{"compound": "Co2AgSn4", "space_group": "R-3m", "method": "PET-OMat-S (machine-learned potential)", "bulk modulus B [GPa]": 81}
{"compound": "Pd2Fe2Co3", "space_group": "R3m, #160", "method": "SevenNet-0 (machine-learned potential)", "bulk modulus B [GPa]": 162}
{"compound": "Ba2UNiO6", "space_group": "Fm-3m, #225", "method": "PBEsol", "bulk modulus B [GPa]": 129}
{"compound": "CoRh6Ni", "space_group": "I4/mmm, #139", "method": "PBEsol", "bulk modulus B [GPa]": 269}
{"compound": "Sc2Ir2Al", "space_group": "Immm", "method": "r2SCAN", "bulk modulus B [GPa]": 154}
{"compound": "Ti2Pd2GeSi", "space_group": "Pmc21, #26", "method": "r2SCAN", "bulk modulus B [GPa]": 170}
{"compound": "Sc2AgZn", "space_group": "Pmma, #51", "method": "MACE-MPA-0 (machine-learned potential)", "bulk modulus B [GPa]": 68}
{"compound": "Ti5Mg2", "space_group": "C2/m", "method": "PET-OMat-S (machine-learned potential)", "bulk modulus B [GPa]": 75}